Computed values

GGA-PBEsol predicts that rock-salt LaAs (Fm-3m) (-1% biaxial strain in the (001) plane) has a lowest optical phonon at the zone centre (negative if imaginary) of 121.5 cm⁻¹.
GGA-PBEsol gives VNiSi (F-43m) a lowest optical phonon at the zone centre (negative if imaginary) of 281.9 cm⁻¹.
GGA-PBE predicts that trigonal Pb₂MgS₂Se (P-3m1) has a lowest optical phonon at the zone centre (negative if imaginary) of 48.37 cm⁻¹.
MACE-MPA-0+D3(BJ) (machine-learned potential) gives trigonal ZrSSe (P3m1) (using the SnSSe cell parameters) a lowest optical phonon at the zone centre (negative if imaginary) of 124.9 cm⁻¹.
PBE+D3(BJ) predicts that trigonal ordered Hf₀.₅Zr₀.₅Se₂ (P-3m1) (+3.6% shear, axes [1-100] and [11-20]) has a lowest optical phonon at the zone centre (negative if imaginary) of 26.17 cm⁻¹.
GFN1-xTB (tight binding) gives trigonal ordered ZrS₁.₅Se₀.₅ (P-3m1) (remark: doubtful: it relaxed to a cell whose proportions differ from the given one's by over 8%) a lowest optical phonon at the zone centre (negative if imaginary) of 11.64 cm⁻¹.
SevenNet-0+D3(BJ) (machine-learned potential) predicts that MgSnN2 (R3m) (+1% uniaxial strain along [0001]) has a lowest optical phonon at the zone centre (negative if imaginary) of 129.5 cm⁻¹.
MACE-MPA-0 (machine-learned potential) predicts that tetragonal Ti₆MgAlC₂ (P4/mmm) has a lowest optical phonon at the zone centre (negative if imaginary) of 135.0 cm⁻¹.
DFT-LDA predicts that SiS2-type beryllium iodide has a lowest optical phonon at the zone centre (negative if imaginary) of 45.18 cm⁻¹.
GGA-PBEsol gives cubic antiperovskite Ca₃SbN ([110] axis strained uniaxially by -1%) a lowest optical phonon at the zone centre (negative if imaginary) of 106.3 cm⁻¹.
r²SCAN gives Heusler VFe₂Al ([001] axis strained uniaxially by -1.5%) a lowest optical phonon at the zone centre (negative if imaginary) of 253.9 cm⁻¹.
MACE-MPA-0 (machine-learned potential) gives HfGeO4 (Pmmn) (remark: doubtful: it relaxed to a cell whose proportions differ from the given one's by over 8%) a lowest optical phonon at the zone centre (negative if imaginary) of -113.6 cm⁻¹.